Calculated properties

compound, system, theory, remark, result
T-phase (P42/nmc) ZrO₂ (101) film with 5 layers of metal ions and vacuum on both sides, "indexed on a 3.6 × 3.6 × 5.2 Å cell, with 2 H2O taken up on each face per 45 Å² cell", r2SCAN+rVV10, not checked against measurements, "effective coordination number in cation layer 1 from the surface, averaged over both faces 5.8; effective coordination number in cation layer 2 from the surface, averaged over both faces 6.3; effective coordination number in cation layer 3 from the surface, averaged over both faces 6.4"
"AlN with dual cation substitution by Zn (8.33%) and Si (8.33%) in the layered-hexagonal (h-BN-type) phase, layers held planar", "stress-free, one quasi-random Al40Zn4Si4N48 cell", HSE06 on r2SCAN+rVV10 geometries, not checked against measurements, "valence band edge relative to the wurtzite VBM, with levels aligned at the anions 0.55 eV; ΔCBM vs. wurtzite, anion alignment 0.27 eV"
clean Ru(0001), "Cl atom (bonded to 3 Ru of the surface; one of 2 alike) of the adsorbed product of the step TiCl3* → TiCl2* + Cl* (earlier: TiCl4 dissociates at its bond to Cl), coverage 0.99 per nm²", RPBE ΔSCF on r2SCAN+rVV10 geometries, "its lab check passed, but had no case like this; the product may have lower forms", "Cl 2p3/2 binding energy (referenced to the Fermi level, calibrated to one measured line) 198.92 eV"
nickel–bromine neutral-atom pair in isolation, "lowest electronic state found, spin-unrestricted", scalar-relativistic r2SCAN, -, N_α − N_β at R = 2 Å 1